First-principles data

compound & case & functional & remark & binding energy E$_{b}$ of the cobalt 2p3/2 level with respect to the Fermi energy after calibration to one experimental line [eV] \\
\hline
clean CoSi$_{2}$(111) surface with Si–Co–Si trilayer termination & surface Co atom (bonded to 7 Si, and to In of the adsorbate; 0.5 Å below the adsorbate-free surface's top heavy atom) beside intact adsorbed InCl3, coverage 0.91 × 10¹⁴ cm⁻² & r²SCAN ΔSCF on r²SCAN+rVV10 geometries & its lab check passed, but had no case like this; its calibration, in a metal, may not carry over; at best metastable, as a reacted form is lower & 778.54 \\